Computed values

We ran DD-PBE0 on HSE06 geometries on substitutional vanadium on the Si site in β-Si<sub>3</sub>N<sub>4</sub> (charge -1, spin 1, about Cs symmetry) and found that its sum of N atomic spin populations is 0.13 electrons, its sum of Si atomic spin populations is 0.06 electrons and its sum of V atomic spin populations is 1.81 electrons.